Calculated properties

Si3P4 in I-42m, no. 121
functional: r²SCAN
r2SCAN electronic dielectric constant: 10.98

Ag2GeS3 in Cmc2_1, no. 36
functional: r²SCAN
r2SCAN electronic dielectric constant: 7.20

rubidium tin arsenide RbSn3As3 in Pnma, no. 62
functional: r²SCAN
r2SCAN electronic dielectric constant: 10.37

calcium metagermanate wollastonite
functional: r²SCAN
r2SCAN electronic dielectric constant: 2.95

Cd3ZnS4 in I-42m
functional: r²SCAN
r2SCAN electronic dielectric constant: 5.50

NaPb2BiO6 in R3
functional: r²SCAN
r2SCAN electronic dielectric constant: 6.58

titanium tin oxide Ti3SnO8 in Cmmm, no. 65
functional: r²SCAN
r2SCAN electronic dielectric constant: 6.09

Zr2ON2 in Ibca
functional: r²SCAN
r2SCAN electronic dielectric constant: 7.26

MgCdSeS in P3m1, no. 156
functional: r²SCAN
r2SCAN electronic dielectric constant: 4.89

barium copper oxide BaCu2O2 in I4_1/amd, no. 141
functional: r²SCAN
r2SCAN electronic dielectric constant: 5.60

caesium silver bismuth chloride double perovskite
functional: r²SCAN
r2SCAN electronic dielectric constant: 3.88

magnesium tin phosphide MgSnP2 in I-42d, no. 122
functional: r²SCAN
r2SCAN electronic dielectric constant: 8.09